First-principles data

| formula | space group | theory | result |
|---|---|---|---|
| CaCO3-IIIb | P-1 | r2SCAN | electrons per atom (filled shells, C 2p) 1.4; band centre from the valence band top (filled shells, C 2p) -5.93 eV; electrons per atom (filled shells, O 2p) 4.9; band centre from the valence band top (filled shells, O 2p) -3.06 eV |
| orthorhombic Sr6SbS4 | Cmcm | r2SCAN+rVV10 | states at the Fermi level per eV per atom of its element (Sr 4d) 0.040; states at the Fermi level per eV per atom of its element (Sb 5s) 0.001; states at the Fermi level per eV per atom of its element (Sb 5p) 0.025; states at the Fermi level per eV per atom of its element (S 3p) 0.002 |